Computed values

According to rev-vdW-DF2, the formation of Ru(Me-amd)* and O* from RuO(Me-amd)* on the (0001) surface of ruthenium (Me-amd: N,N'-dimethylacetamidinate) (remark: this method missed its lab check) has an activation barrier from the adsorbed reactant of 0.54 eV.